First-principles data

compound  system  method  shortest intracluster Cu–Cu distance [Å]  minimum distance to surface W atoms [Å]  total Bader charge of the cluster [e]  total Hirshfeld spin moment of the cluster [μ_B]  adhesion energy relative to the free cluster frozen in its supported geometry (positive = bound) [eV]
supported Cu_3 cluster on bare WC(0001), W-terminated  lowest in energy among the flat-lying isomers  r2SCAN+rVV10  2.53  2.44  -0.72  0.0  8.30